{"formula": "ordered Ga0.2In0.8P0.4As0.6", "sg": "Imm2, #44", "xc": "PBEsol", "lowest zone-centre optic mode frequency (negative when imaginary) [1/cm]": 43.01}
{"formula": "CaLaNb2O6", "sg": "R32", "xc": "MS-PBEl", "N(E) within ~0.2 eV of EF [states/eV per atom]": 0.465}
{"formula": "Au2Ag2SnSb", "sg": "R3m", "xc": "r²SCAN", "(ρλ)_c [10⁻¹⁶ Ω m²]": 13.78}
{"formula": "MgZn2CdTe4", "sg": "Pm", "xc": "PBEsol", "hole effective mass mh* harmonically averaged over directions [m0]": 0.238, "modulus of rigidity (Hill average) [GPa]": 17.24, "E_VRH [GPa]": 45.70, "isotropic Poisson ratio (VRH)": 0.326, "longitudinal wave velocity of the polycrystalline aggregate [km s⁻¹]": 3.561}
{"formula": "NaLiSnO3", "sg": "C2, #5", "xc": "MS0", "me* [m0]": 0.43}
{"formula": "BaNiBr6", "sg": "R-3m, #166", "xc": "r²SCAN", "lowest zone-centre optic mode frequency (negative when imaginary) [1/cm]": -28.49}
{"formula": "Nb4VCrC2N4", "sg": "Cm, #8", "case": "-3% (100) biaxial strain", "xc": "AM05", "calculated bandgap [eV]": 0.00}
{"formula": "Ta2NbV3Mn6", "sg": "Cmmm", "case": "+1% biaxial strain in the (010) plane", "xc": "r²SCAN", "distance from V to its farthest first-shell neighbor [Å]": 2.540, "lattice strain perpendicular to the (010) planes [%]": -0.899}